First-principles data

## GaCl(OH) + Cl⁺ + 2e⁻ channel in the electron ionization of gas-phase GaCl2(OH)
ωB97M-V//ωB97X-D3(BJ) results
remark: not checked against measurements
thermochemical threshold Eth(0 K): 17.17 eV

## gas-phase dissociative ionization e⁻ + TiMeCl → TiMe⁺ + Cl + 2 e⁻
PBE0-D3(BJ)//ωB97X-D3(BJ) results
remark: not checked against measurements
thermochemical threshold Eth(0 K): 11.31 eV

## gas-phase dissociative ionization e⁻ + Ru(acac)2(CO) → Ru(acac)(CO)⁺ + acac + 2 e⁻, acac: acetylacetonato
ωB97M-V//ωB97X-D3(BJ) results
remark: not checked against measurements
thermochemical threshold Eth(0 K): 10.82 eV

## electron-induced dipolar dissociation of gaseous GeH2I into H⁻ and GeHI⁺
CCSD(T)//ωB97X-D3(BJ) results
remark: not checked against measurements
thermochemical threshold Eth(0 K): 10.16 eV

## electron-induced dipolar dissociation of gaseous (COF)2 into F⁻ and OCFCO⁺, parent molecule: oxalyl fluoride
ωB97M-V//ωB97X-D3(BJ) results
remark: not checked against measurements
thermochemical threshold Eth(0 K): 10.38 eV

## gas-phase dissociative electron attachment e⁻ + Ir(EtCp)(CO) → Ir(EtCp)⁻ + CO
ωB97M-V//ωB97X-D3(BJ) results
remark: not checked against measurements; a ground state's spin is unsure
thermochemical threshold Eth(0 K): 1.72 eV

## gas-phase ion-pair formation e⁻ + Co(acac)2 → Co(acac)⁺ + acac⁻ + e⁻, acac: acetylacetonato
r2SCAN-D4//ωB97X-D3(BJ) results
remark: not checked against measurements
thermochemical threshold Eth(0 K): 8.42 eV

## F⁻ formation via the gas-phase ion-pair process LuF + e → F⁻ + Lu⁺ + e
CCSD(T)//ωB97X-D3(BJ) results
remark: not checked against measurements
thermochemical threshold Eth(0 K): 9.24 eV

## gas-phase dissociative ionization e⁻ + WOF4(OMe2) → WOF4⁺ + Me2O + 2 e⁻
PBE0-D3(BJ)//ωB97X-D3(BJ) results
remark: not checked against measurements
thermochemical threshold Eth(0 K): 13.50 eV

## AlFCl + H⁺ + 2e⁻ channel in the electron ionization of gas-phase AlHFCl
CCSD(T)//ωB97X-D3(BJ) results
remark: not checked against measurements
thermochemical threshold Eth(0 K): 17.23 eV

## dissociative ionization of gaseous C2F5Cl to CF2Cl⁺ + CF3 + 2e⁻ by electron impact, parent molecule: chloropentafluoroethane
B2GP-PLYP-D3(BJ)//ωB97X-D3(BJ) results
remark: this method's mean absolute error is over its lab check's limit
thermochemical threshold Eth(0 K): 12.32 eV

## GaH + O⁺ + 2e⁻ channel in the electron ionization of gas-phase Ga(O)H
PBE0-D3(BJ)//ωB97X-D3(BJ) results
remark: not checked against measurements
thermochemical threshold Eth(0 K): 18.03 eV

## gas-phase dissociative ionization e⁻ + SiCl2(NMe2) → SiCl2⁺ + NMe2 + 2 e⁻
PBE0-D3(BJ)//ωB97X-D3(BJ) results
remark: not checked against measurements
thermochemical threshold Eth(0 K): 11.78 eV

## electron-impact cracking of Nb(O)H3 gas to NbH3⁺ + O + 2e⁻
CCSD(T)//ωB97X-D3(BJ) results
remark: not checked against measurements; some of this molecule's thresholds have a large triples correction
thermochemical threshold Eth(0 K): 16.17 eV

## gas-phase DEA pathway of InH3(CO) with InH3⁻ as the ionic fragment and CO as the neutral fragment
B2GP-PLYP-D3(BJ)//ωB97X-D3(BJ) results
remark: not checked against measurements
thermochemical threshold Eth(0 K): -0.22 eV

## Cl⁻ production by DEA to gas-phase CFClI2 with CFI2 as the neutral fragment
PBE0-D3(BJ)//ωB97X-D3(BJ) results
remark: not checked against measurements
thermochemical threshold Eth(0 K): -0.49 eV

## gas-phase dissociative electron attachment e⁻ + SnCl(NMe2)2 → Sn(NMe2)2 + Cl⁻
r2SCAN-D4//ωB97X-D3(BJ) results
remark: not checked against measurements
thermochemical threshold Eth(0 K): -1.02 eV

## gas-phase DEA pathway of IrF2(NH2) with IrF2⁻ as the ionic fragment and NH2 as the neutral fragment
r2SCAN-D4//ωB97X-D3(BJ) results
remark: not checked against measurements
thermochemical threshold Eth(0 K): 0.14 eV

## gas-phase ion-pair formation e⁻ + SbMe2(SMe) → SbMe2⁺ + SMe⁻ + e⁻
ωB97M-V//ωB97X-D3(BJ) results
remark: not checked against measurements
thermochemical threshold Eth(0 K): 8.19 eV

## electron-impact cracking of MgHCl gas to MgCl⁺ + H + 2e⁻
B2GP-PLYP-D3(BJ)//ωB97X-D3(BJ) results
remark: not checked against measurements
thermochemical threshold Eth(0 K): 10.58 eV

## the gas-phase dissociative ionization e⁻ + Ru(EtCp) → Ru + EtCp⁺ + 2 e⁻
CCSD(T)//ωB97X-D3(BJ) results
remark: not checked against measurements; some of this molecule's thresholds have a large triples correction; an atom's spin-orbit lowering may be too small; a ground state's spin is unsure
thermochemical threshold Eth(0 K): 11.44 eV

## the gas-phase dissociative electron attachment e⁻ + Al(EtCp) → Al + EtCp⁻
PBE0-D3(BJ)//ωB97X-D3(BJ) results
remark: not checked against measurements
thermochemical threshold Eth(0 K): 2.27 eV

## electron-induced dipolar dissociation of gaseous CFClBrI into F⁻ and CClBrI⁺
ωB97M-V//ωB97X-D3(BJ) results
remark: not checked against measurements
thermochemical threshold Eth(0 K): 8.84 eV

## dissociative attachment of a free electron to SiO2 (gas phase, products SiO⁻ and O)
PBE0-D3(BJ)//ωB97X-D3(BJ) results
remark: not checked against measurements
thermochemical threshold Eth(0 K): 4.04 eV

## gas-phase ion-pair formation e⁻ + SiCl2(OtBu) → SiCl2⁻ + OtBu⁺ (rearranged) + e⁻
B2GP-PLYP-D3(BJ)//ωB97X-D3(BJ) results
remark: not checked against measurements
thermochemical threshold Eth(0 K): 7.88 eV

## the gas-phase ion-pair formation e⁻ + SiH3Et → SiH2Et⁺ + H⁻ + e⁻
PBE0-D3(BJ)//ωB97X-D3(BJ) results
remark: not checked against measurements
thermochemical threshold Eth(0 K): 10.25 eV

## the gas-phase dissociative electron attachment e⁻ + MoO2Br → MoO2⁻ + Br
CCSD(T)//ωB97X-D3(BJ) results
remark: not checked against measurements; some of this molecule's thresholds have a large triples correction
thermochemical threshold Eth(0 K): 1.91 eV

## gas-phase DEA pathway of Rh(CO)(N2) with Rh(CO)⁻ as the ionic fragment and N2 as the neutral fragment
B2GP-PLYP-D3(BJ)//ωB97X-D3(BJ) results
remark: not checked against measurements
thermochemical threshold Eth(0 K): -0.68 eV

## the gas-phase ion-pair formation e⁻ + WOCl3 → WCl3⁺ + O⁻ + e⁻
ωB97M-V//ωB97X-D3(BJ) results
remark: not checked against measurements; a ground state's spin is unsure
thermochemical threshold Eth(0 K): 13.70 eV

## gas-phase dissociative electron attachment e⁻ + Pt(MeCp)Me3 → Pt(MeCp)Me2⁻ + CH3
PBE0-D3(BJ)//ωB97X-D3(BJ) results
remark: not checked against measurements
thermochemical threshold Eth(0 K): 0.67 eV

## the gas-phase ion-pair formation e⁻ + Zr(NMe2)2(OH) → Zr(NMe2)(OH)⁺ + NMe2⁻ + e⁻
ωB97M-V//ωB97X-D3(BJ) results
remark: not checked against measurements
thermochemical threshold Eth(0 K): 9.10 eV

## non-resonant production of the fragment ion pair Ga⁺ + SH⁻ by electron impact on gaseous Ga(SH)
PBE0-D3(BJ)//ωB97X-D3(BJ) results
remark: not checked against measurements
thermochemical threshold Eth(0 K): 7.39 eV